[LDA] In₂AlPAs₂ [#6] (remark: doubtful: the gap is so narrow that the bands may be inverted): conduction-band effective mass = 0.03 m_e
[r2SCAN] MoNi₄Cu [#97]: density = 8.804 g/cm³, mean nearest-neighbour distance = 2.330 Å, length of lattice vector a = 5.464 Å, unit-cell parameter c = 4.982 Å, Ni-site bond length averaged over the 5 nearest neighbours = 2.401 Å
[PBEsol] CaPtO₃ [#194]: harmonic average of the effective mass of holes over crystal directions = 1.602 m_e
[v2-sregTM] TlMgSbBr₆ [#149], at 0.5 GPa: conduction-band effective mass = 1.11 m_e
[TM] Zr₃CdC [#63]: calculated band-gap energy = 0.00 eV
[LDA] Au₂Al₂SeTe₃ [#5]: cell volume per atom = 27.8 Å^3/atom
[r²SCAN+rVV10] MgHg₃S₂Se₂ [#166], on the lattice of MgPb3S2Se2: N(E) within ~0.2 eV of EF = 0.467 states/eV per atom
[r2SCAN] Ti2InTe4 [P2/m]: compression modulus = 28 GPa
[PBEsol] Mg₄S₂SeTe [#123]: energy at which optical absorption first reaches 10 per micrometre = 3.516 eV, reflectance at 589 nm = 23.85 %, refractive index at 589 nm = 2.909, extinction coefficient at 589 nm = 0.011, refractive index at 193 nm = 2.313, extinction coefficient at 193 nm = 2.225
[WC] Ti₂Si₂CrC₅ [#156] (remark: doubtful: the gap is so narrow that the bands may be crossed or inverted): calculated band-gap energy = 0.10 eV
[LDA] LaCoGa₆ [#123]: N(E) within ~0.2 eV of EF = 0.420 states/eV per atom
[PBEsol] VMnIr₂ [#123] (remark: doubtful): net magnetization = 0.39 Bohr magnetons per atom